Simulation summary

crystal	system	method	remark	QTAIM charge of Kr [e]	maximum displacement d_max of any glass atom [Å]	glass-network distortion energy ΔE_dist [eV]
La2Si2O7 in non-crystalline form	one Kr atom, guest stationary in the most stable position of one cell, its centre 2.49 Å from the nearest atom of the empty glass, nearest guest–host pair Kr–O at 2.70 Å	r2SCAN+rVV10	a learned potential made the glass	0.02	0.33	0.43
amorphous SnO2	one Kr atom, at one cell's bottleneck, centred 1.55 Å from the nearest atom of the undisturbed glass, closest contact Kr to O 2.51 Å, at the transition state	r2SCAN+rVV10	a learned potential made the glass; bonds of the glass change; what the saddle joins is unconfirmed; one of the path's saddles is unconfirmed, so the barrier may be too low; a lower path may be missing; the top is approximate, as no saddle converged	0.03	1.01	3.36